Computed values

Cu2Zn3HgB2Se8 [C2] by r²SCAN => mean distance from Hg to its 4 nearest neighbours 2.657 Å, mean distance from Zn to its 4 nearest neighbours 2.472 Å
Ag3 Cd1 Hg2 P3 S12 [C2] by r²SCAN => mean distance from Hg to its 4 nearest neighbours 2.574 Å, mean distance from Cd to its 4 nearest neighbours 2.551 Å
Cd1 Hg1 Mg4 S4 Se2 [Pm] by r²SCAN => mean distance from Hg to its 4 nearest neighbours 2.616 Å, mean distance from Cd to its 4 nearest neighbours 2.592 Å
Al1 Ba1 Ge1 Hg1 Zn1 [C2] by r²SCAN => mean distance from Hg to its 4 nearest neighbours 2.702 Å
Cd6 Hg3 Se2 Te8 Zn1 [Pm] by GGA-PBEsol => mean distance from Hg to its 4 nearest neighbours 2.804 Å, mean distance from Zn to its 4 nearest neighbours 2.660 Å
ordered Cd0.5Hg0.5Te [Pmn2_1] by GGA-PBEsol => mean distance from Hg to its 4 nearest neighbours 2.831 Å
Cu2CdHg3Ga2Se8 [C2] by r²SCAN => mean distance from Hg to its 4 nearest neighbours 2.672 Å, mean distance from Cd to its 4 nearest neighbours 2.650 Å
CdHg3As8 [C222] by r²SCAN => mean distance from Hg to its 4 nearest neighbours 2.749 Å